DFT results

Q: What does r2SCAN+rVV10 give for (001)-oriented tetragonal P4mm BaTiO$_3$ sandwiched between SrO-terminated SrRuO$_3$(001) (bottom) and Ir(001) (top), with the electrodes shorted (film 17 cation planes thick, TiO$_2$-terminated, cubic perovskite SrRuO$_3$ and fcc Ir both strained to fit the film, abrupt interfaces and a single domain, polarized downward) (remark: not checked against measurements)?
A: The through-thickness strain in the middle of the film relative to bulk strained to the same in-plane lattice is -0.3 % and the mean out-of-plane polar cation–anion off-centring in the bulk material is 0.14 Å.

Q: What does r2SCAN+rVV10 give for a metal-ferroelectric-metal stack of (001)-oriented P4mm PbZr$_{0.5}$Ti$_{0.5}$O$_3$ and V(001) electrodes at zero bias (17 cation planes thick, ending in (Zr,Ti)O2, ordered alloy, bcc V strained to fit the film, abrupt single-domain model) (remark: not checked against measurements; the electrode is strained by up to 5.3%)?
A: The through-thickness strain in the middle of the film relative to bulk strained to the same in-plane lattice is 0.0 %.

Q: What does r2SCAN+rVV10 give for a metal–ferroelectric–metal stack (P4mm PbTiO$_3$ (001) film, CoAl (001) electrodes with Co termination, short-circuited) (16 cation layers, TiO$_2$ below, PbO above, CsCl-type CoAl lattice-matched to the film, abrupt interfaces, monodomain, polarization oriented toward the top interface) (remark: not checked against measurements)?
A: The through-thickness strain in the middle of the film relative to bulk strained to the same in-plane lattice is -2.1 % and the mean out-of-plane polar cation–anion off-centring in the bulk material is 0.41 Å.